Ta₅MoTe₄ (#65)
functional: LDA
magnetic moment: 0.00 μB/atom

WSeS (#159)
functional: optB86b-vdW
volume: 20.1 Å³/atom

Ba₂Au₁₂Ge₇(101̄0) slab (#147)
functional: r²SCAN
surface energy: 0.65 J/m2

Zr₂Pt₂InSb (#115)
functional: r²SCAN
density: 10.34 g/cm³
cohesive energy: 5.72 eV/atom